Calculated properties

crystal	symmetry	system	theory	result
alpha-Al2O3	R-3c	C on Al's site next to La on Al's site, charge 0, spin 1/2, about C1 symmetry	r2SCAN on HSE06 geometries	summed spin population Σρ(Al) 0.03 electrons; summed spin population Σρ(C) 0.69 electrons; summed spin population Σρ(La) 0.01 electrons; summed spin population Σρ(O) 0.27 electrons
w-AlN	-	Ti_Al–Y_Al pair, 0 charge state, S = 1/2, symmetry close to Cs	HSE06 hybrid DFT	summed spin population Σρ(Al) 0.05 electrons; summed spin population Σρ(N) 0.10 electrons; summed spin population Σρ(Ti) 0.83 electrons; summed spin population Σρ(Y) 0.02 electrons